First-principles data

C vacancy near the interface of SiO$_{2}$ on the (1$\bar{1}$00) face of 4H-SiC, site coordinated to 4 Si in the 4H-SiC layer, at a distance of 1.2 Å from interface 2 by r²SCAN (remark: one site in one model; not converged with the cell's size; the same calculation in HSE06 missed its lab check) => transition level above valence band of 4H-SiC (+2/0) 1.04 eV